First-principles data

compound, symmetry, experimental value, method, result
ordered BeGe0.5Si0.5N2, No. 7, -, HSE06 hybrid DFT, theoretical least direct gap 6.11 eV; theoretical band gap with spin-orbit coupling 6.07 eV
Mg2WO5, No. 63, -, HSE06 hybrid DFT, theoretical least direct gap 4.29 eV; theoretical band gap with spin-orbit coupling 3.88 eV
LiLa(CN2)2, P21/m, -, HSE06 hybrid DFT, theoretical least direct gap 4.37 eV
ordered Mg0.75Zn0.25O, No. 221, -, HSE06 hybrid DFT, theoretical least direct gap 5.33 eV
zinc-blende AlP, F-43m, "smallest direct gap = 3.63 eV (zincblende, 4 K, optical)", HSE06 hybrid DFT, theoretical least direct gap 4.16 eV
SrY2Te4, No. 10, -, HSE06 hybrid DFT, theoretical least direct gap 1.39 eV
BaMgSbF, P4/nmm, -, r2SCAN meta-GGA, theoretical least direct gap 1.57 eV
SrNiF4, No. 36, -, r2SCAN+U, theoretical least direct gap 5.24 eV
Li4ScF7, No. 216, -, HSE06 hybrid DFT, theoretical least direct gap 9.65 eV
Ca4MnO5, No. 12, -, HSE06 hybrid DFT, theoretical least direct gap 4.41 eV; density 3.72 g/cm³; energy above competing phases 24 meV/atom
PbCl2-type BaBrCl, Pnma, -, HSE06 hybrid DFT, theoretical least direct gap 6.03 eV; theoretical band gap with spin-orbit coupling 5.88 eV
Rb2Sb4S7, No. 2, -, HSE06 hybrid DFT, theoretical least direct gap 2.77 eV